First-principles data

Q: What does DFT (r2SCAN) give for Zr4TaAl3 in I4/mcm?
A: The unsigned on-site spin magnetic moment (Zr, w/ SOC) is 0.36 Bohr magnetons.

Q: What does r²SCAN+U shifted to the HSE06 gap give for monoclinic Ba₂CuMnAl₂F₁₄ in C2/c?
A: The energy at which direct absorption first reaches 1 per micrometre is 4.75 eV, the calculated absorption threshold measured from the band-gap energy is 0.49 eV, the energy at which direct absorption first reaches 10 per micrometre is 4.86 eV, the α_direct at λ = 589 nm is 0.00 per μm and the theoretical maximum power conversion efficiency of a 0.5 μm thick solar cell from direct absorption is 0.0 %.

Task: estimate the DFT (r2SCAN) result for rhombohedral Ca-La-Ir compound CaLa₃Ir₈ in R3m.
Answer: main component Vzz of the EFG tensor at Ca -0.07 ×10²¹ V/m², EFG asymmetry parameter η at the Ca site 0.00, Ca quadrupolar coupling magnitude 0.071 MHz and maximum calcium nuclear quadrupole resonance (NQR) frequency 0.015 MHz

Task: estimate the r²SCAN+rVV10 result for cubic Rh-In-Bi compound Rh₄InBi₁₂ in Im3̄.
Answer: B0 83 GPa

Task: estimate the DFT (r2SCAN) result for orthorhombic Gd-Pt compound Gd₂Pt in Pnma.
Answer: heat of formation -0.92 eV/atom

Task: estimate the r²SCAN+U shifted to the HSE06 gap result for Pmnb Li₂MnSiO₄.
Answer: energy at which direct absorption first reaches 1 per micrometre 5.28 eV, calculated absorption threshold measured from the band-gap energy 0.41 eV, energy at which direct absorption first reaches 10 per micrometre 6.47 eV, α_direct at λ = 589 nm 0.00 per μm and theoretical maximum power conversion efficiency of a 0.5 μm thick solar cell from direct absorption 0.0 %

Q: What does r²SCAN+U give for monoclinic calcium chromium ruthenium oxide (Ca₂CrRuO₆) in C2/m?
A: The mean atomic volume is 11.1 Å³/atom.

Q: What does r²SCAN+U give for monoclinic CrOF in P2₁/c?
A: The elastic modulus c44 is 122 GPa, the elastic modulus c55 is 73.2 GPa, the elastic modulus c66 is 90.0 GPa, the elastic modulus c15 is 4.9 GPa, the elastic modulus c25 is 2.2 GPa and the elastic modulus c35 is -7.8 GPa.

Task: estimate the r²SCAN+rVV10 result for trigonal La₃Sb₂Te in P3̄m1.
Answer: average partial charge on lanthanum by Bader partitioning 1.57 e, average partial charge on antimony by Bader partitioning -1.67 e and average partial charge on tellurium by Bader partitioning -1.38 e

Q: What does r²SCAN+rVV10 give for MgB3O3(OH)5·5H2O in P-1?
A: The elastic modulus c45 is -4.4 GPa, the elastic modulus c46 is -5.7 GPa and the elastic modulus c56 is 2.9 GPa.

Q: What does DFT (r2SCAN) give for cubic manganese aluminum silicide (Mn₄Al₁₃Si₄) in F4̄3m?
A: The calculated band gap Eg is 0.00 eV.

Q: What does DFT (r2SCAN) give for tetragonal chromium iron germanide (CrFe₆Ge) in P4/mmm?
A: The lightness in the CIE L*a*b* color space is 84, the CIE a* is -2, the CIE 1976 b* coordinate is 6 and the chroma (C*ab) is 7.